## P-4m2 GaAlAs2 with 3.4×10²⁰ Cd atoms/cm³ occupying 3.12% of the Ga positions, ordered alloy, periodically repeated neutral dopants, lattice constants fixed at the undoped r2SCAN values, no SOC
r²SCAN results
remark: the same calculation in HSE06 missed its lab check
c-axis optical mass m*_opt (undoped host, rigid bands, same hole concentration): 0.465 m_e
rigid-band basal-plane (⊥ c) hole optical mass of the dopant-free host at the same carrier concentration: 0.469 m_e

## wurtzite CdS (P63mc) with Ga on 1.39% of the Cd sites (2.8×10²⁰ cm⁻³), periodic array of neutral dopants, at the undoped r2SCAN+rVV10 lattice, no spin-orbit coupling
r²SCAN results
remark: the same calculation in HSE06 missed its lab check
electron optical mass parallel to c for the rigid-band host at equal carrier concentration: 0.287 m_e
optical effective mass for E ⊥ c (pure host, rigid bands, equal electron count): 0.314 m_e